DFT results

MnCoS2 (Pmc2_1)
functional: HSE06 hybrid DFT
computed electronic band gap: 2.04 eV

AlLiCs2I6 (Fm-3m)
functional: G0W0 with spin-orbit coupling
computed electronic band gap: 2.72 eV

Cu2GdI5 (C2)
functional: r2SCAN meta-GGA
computed electronic band gap: 1.53 eV

CsMgAlF6 (F-43m)
functional: r2SCAN meta-GGA
computed electronic band gap: 7.46 eV